First-principles data

HSE06@PBE gives a neutral Si-on-Sn antisite in SnSi5 in P31m (36-atom cell) a computed largest gap near E$_{F}$ of 1.014 eV and a computed ε(lowest unoccupied) − ε(highest occupied) of 1.014 eV. hybrid DFT (HSE06) gives Hf incorporated on the Sn sublattice (site 2 of 3) in SnWO$_{5}$ in Cm, monoclinic (substitution level 1/6) a computed largest gap near E$_{F}$ of 3.543 eV and a computed ε(lowest unoccupied) − ε(highest occupied) of 3.543 eV. HSEsol predicts that WMoSe$_{3}$Te in P3m1, trigonal has a computed largest gap near E$_{F}$ of 1.235 eV and a computed ε(lowest unoccupied) − ε(highest occupied) of 1.235 eV. DFT (LDA) gives AlGaAs$_{2}$ in Cm, monoclinic a computed largest gap near E$_{F}$ of 0.941 eV and a computed ε(lowest unoccupied) − ε(highest occupied) of 0.941 eV.